r2SCAN gives CaLaPt in Amm2 a reflectance at a wavelength of 450 nm of 35 %, a reflectance at a wavelength of 550 nm of 49 %, a reflectance at a wavelength of 633 nm of 58 % and a reflectance at a wavelength of 650 nm of 59 %. r2SCAN gives Fe2Co in Cmcm a reflectance at a wavelength of 450 nm of 50 %, a reflectance at a wavelength of 550 nm of 52 %, a reflectance at a wavelength of 633 nm of 54 % and a reflectance at a wavelength of 650 nm of 54 %.